At the HISS level, a (110) slab of Al₄Cu₅ (I4/mmm) (thickness t = 22.2 Å) shows a work function of 4.52 eV.

At the AM05 level, a (110) slab of La₂Sr (I4/mmm) (thickness t = 5.3 Å) shows a work function of 1.59 eV.

According to PBEsol, a (100) slab of PtTiO₄ (I4₁md) (thickness t = 9.7 Å) has a work function of 6.77 eV.

According to PBEsol, a (110) slab of CaBa₃ (P4/mmm) (thickness t = 16.9 Å) has a work function of 2.50 eV.

At the LDA level, a (112̄0) slab of Ti₄C₂SSe (P6̄m2) (thickness t = 4.8 Å) shows a work function of 4.25 eV.

According to HSE06, a (100) slab of B19 PdTi (Pmma) (thickness t = 11.3 Å) has a work function of 4.03 eV.

At the optB88-vdW level, a (112̄0) slab of Al₂PtBa (R3m) (thickness t = 10.9 Å) shows a work function of 3.23 eV.

According to PBEsol, a (110) slab of Pt (thickness t = 9.7 Å) has a work function of 5.32 eV. Measurements on the (110) surface of Pt (Fm-3m) find a work function of 5.84 eV (single crystal, (110) face, field emission).

According to PBEsol, a (112̄0) slab of AlZnNi₄Zr₂ (P3̄m1) (thickness t = 10.1 Å) has a work function of 4.38 eV.

At the PBEsol level, the (010) surface of FeCoSi (Pnma) (5.6 Å film) shows a work function of 4.95 eV.

According to r2SCAN, a (100) slab of Ti₄CO₅ (C2/m) (thickness t = 6.1 Å) has a work function of 3.11 eV.

According to BEEF-vdW, a (112̄0) slab of Sb₄Te₃ (R3̄m) (thickness t = 4.3 Å) (remark: doubtful) has a work function of 4.57 eV.

At the LDA level, a (110) slab of Sn₂In₂Ag (I4mm) (thickness t = 11.5 Å) shows a work function of 4.23 eV.

At the r2SCAN+SOC level, a (100) slab of Al₅Ag₄ (P1̄) (thickness t = 16.1 Å) shows a work function of 4.14 eV.

According to r2SCAN, a (110) slab of CuAuYMg (F4̄3m) (thickness t = 9.5 Å) has a work function of 3.25 eV.

At the r2SCAN+SOC level, a (100) slab of Nb₂ZrN (P4/nmm) (thickness t = 4.9 Å) shows a work function of 3.40 eV.

At the r2SCAN level, the (11-20) surface of Co2NiCu3 (P3m1) (3.7 Å film) shows a work function of 4.34 eV.

According to r2SCAN, a (100) slab of AgAuPd (C2) (thickness t = 6.9 Å) has a work function of 4.96 eV.

At the LDA level, a thin film exposing the (001) face of SrBa (t ≈ 10 Å, outermost Sr atoms replaced with Ca) shows a work function of 2.59 eV.

At the PBEsol level, the (10-10) surface of LaPdGa (P-62m) (18.6 Å film) shows a work function of 2.58 eV.

According to PBEsol, a (110) slab of Cu₄Au (I4/m) (thickness t = 16.5 Å) has a work function of 4.42 eV.

At the optB88-vdW level, a nanosheet of h-W₂N₃ (2-layer slab) shows a work function of 7.22 eV.

At the r2SCAN level, a (110) slab of WV (P4/nmm) (thickness t = 8.7 Å) shows a work function of 4.91 eV.

At the r2SCAN level, a (001) slab of Au₆La (C2/c) (thickness t = 8.9 Å) shows a work function of 4.78 eV.

According to r2SCAN, a (100) slab of Ru₆Mo (C2/m) (thickness t = 8.4 Å) has a work function of 4.38 eV.

According to r2SCAN, a (100) slab of Sn₂IrRhBa (P4/nmm) (thickness t = 9.2 Å) has a work function of 3.59 eV.

At the PBEsol level, a (112̄0) slab of Ni₃Co₄Fe (R3m) (thickness t = 6.1 Å) shows a work function of 4.52 eV.

According to HSE06, a neutral C vacancy in a sheet of Ta2CS2 (35-atom cell) has a work function of 5.58 eV.

According to PBEsol, the (10-10) surface of IrAl6Si2 (P-62m) (17.3 Å film) has a work function of 3.89 eV.

At the r2SCAN level, a (100) slab of Pt₅W (Cmmm) (thickness t = 7.8 Å) shows a work function of 5.38 eV.

According to HISS+SOC, a (110) slab of Pt₂YCa (P4/mmm) (thickness t = 4.9 Å) has a work function of 2.94 eV.

At the SG4 level, the (100) surface of TaPt2Ni (Pmmn) (8.8 Å film) shows a work function of 4.94 eV.